Computed values

At the vdW-DF2 level, a 2D slab of Se4 Sn1 Zr1 [Imm2] (2 ML) (remark: doubtful) shows an electron affinity of 5.91 eV.
At the rVV10 level, a 2D slab of Pt1 S8 Se2 Sn4 [Cm] (1L) shows an electron affinity of 5.22 eV.
According to HSE06, the (110) surface plane of Ag2 Bi1 Sb1 Se4 [Imma] (8.6-Å-thick slab) has an electron affinity of 4.01 eV.
According to HSE06, the point defect P$_\text{S}$ (next to 1 Mn and 2 Ni) in a sheet of Mn1 Ni1 S4 (1-in-24 replacement) (remark: doubtful) has an electron affinity of 5.46 eV.
According to TM, the point defect Te$_\text{S}$ (next to 1 Sn and 2 Ti) in a sheet of Hf2 S10 Sn1 Ti2 (1-in-30 replacement) has an electron affinity of 5.54 eV.
According to HSE06, the point defect Bi$_\text{Te}$ in a sheet of Mo1 Se1 Te1 (1-in-12 replacement) has an electron affinity of 4.69 eV.
At the r²SCAN level, a (110) surface slab of Mn1 N3 Sr1 Zr1 (thickness: approx. 9 Å, indexing: ordered cell, substitution: Ba for outermost Sr) (remark: doubtful) shows an electron affinity of 2.24 eV.
According to HSE12, the (001) surface plane of tetragonal yttrium niobate (5.4-Å-thick slab) has an electron affinity of 2.25 eV.